Computed values

PET-OMAD-S (machine-learned potential) run on C15 ZrV2 (Fd-3m), neutral Zr-on-V antisite, 24-atom cell, V-rich finished: E_form = 0.34 eV
r2SCAN run on Ge3Sn3N8 (C2), neutral N vacancy (V_N) (site 3 of 4), 28-atom host supercell, chemical potentials taken from the elemental phases (remark: doubtful: it includes the strain energy of another functional's geometry) finished: E_form = 2.02 eV
r2SCAN run on Rb2MnS2 (Ibam), neutral S vacancy, 30-atom cell, from the pure elements (remark: not the ground state) finished: E_form = 4.53 eV
LDA run on SnGe7Si4 (P3m1), neutral Ge vacancy (V_Ge) (site 2 of 7), 36-atom host supercell, chemical potentials taken from the elemental phases (remark: doubtful: it includes the strain energy of another functional's geometry) finished: E_form = 1.40 eV